DFT results

When a (100) slab of In4 Pt1 Sr1 (space group Cmcm) is calculated with r²SCAN, the work function is 3.9 eV.
When Fe1 Ni5 (space group Cmmm) is calculated with r²SCAN, the shear modulus is 105 GPa and the Young's modulus is 271 GPa.
When Cu1 Ga1 O3 S1 Sr2 (space group P4/nmm) (temperature: 300) is calculated with Boltzmann equation in the hybrid HSE06, the mean lattice thermal conductivity at 300 K by the Boltzmann equation in HSE06 is 3.16 W/(m K), the lattice thermal conductivity in its worst direction at 300 K by the Boltzmann equation in HSE06 is 1.69 W/(m K), the ratio of the best direction's lattice thermal conductivity to the worst's at 300 K by the Boltzmann equation in HSE06 is 2.31, the mean width of the phonons, as a share of their frequency, at 300 K by the Boltzmann equation in HSE06 is 4.10 % and the share of the lattice thermal conductivity that is tunnelling between modes at 300 K by the Boltzmann equation in HSE06 is 12.01 %.
We ran r2SCAN+D4 on TmOI (space group P4/nmm) and found that its bulk modulus is 35 GPa.
We ran HSE06+D3 on Cu1 La1 O1 S1 (space group P4/nmm) and found that its net magnetic moment is 0.0 μB/atom.
When Sc5 Se4 Si1 (space group I4/m) is calculated with r²SCAN, the shear modulus is 52 GPa and the Young's modulus is 129 GPa.
We ran r²SCAN on Ba1 Ga6 Pd1 (space group P4/mmm) and found that its formation energy is -0.5 eV/atom.
We ran r²SCAN on Al2 O7 Si2 (space group C2/c) and found that its electronic permittivity is 2.71, its lowest optical vibration at Γ is 130 cm⁻¹, its highest vibration at Γ, with the longitudinal shift is 1182 cm⁻¹ and its mean frequency of the polar vibrations is 430 cm⁻¹.
We ran r2SCAN+rVV10 on Au1 Te4 Y5 (space group I4/m) and found that its density is 6.70 g/cm³, its energy above competing phases is 21 meV/atom, its cohesive energy is 5.01 eV/atom and its states at Fermi level is 0.28 per eV per atom.
We ran r²SCAN on Ge5 Mn12 (space group R32) and found that its width of the hyperbolic range of photon energy is 0.00 eV, its chroma C* is 4, its lightness L* is 76, its redness a* is 1, its yellowness b* is 4 and its least plasma energy over polarisations is 1.58 eV.
We ran r²SCAN on a (112) slab of TiNiSi-type MnCoSi and found that its surface energy is 2.1 J/m2.
When Ag1 Hg2 In1 S4 (space group Pmn21) is calculated with r²SCAN, the shear modulus is 15 GPa and the Young's modulus is 41 GPa.
When Ag2 Be1 Si1 Te4 (space group I-4) is calculated with r²SCAN, the density is 5.64 g/cm³, the energy above competing phases is -1 meV/atom and the cohesive energy is 3.11 eV/atom.
We ran r²SCAN on Hg1 Lu2 O4 (space group C2/m) and found that its bulk modulus is 132 GPa.
We ran GGA-PBEsol on Ca3Ni4Si4 (space group Immm) and found that its volume is 17 Å³/atom.
When Ge1 Sc5 Te4 (space group R-3m) is calculated with r2SCAN+rVV10, the bulk modulus is 71 GPa.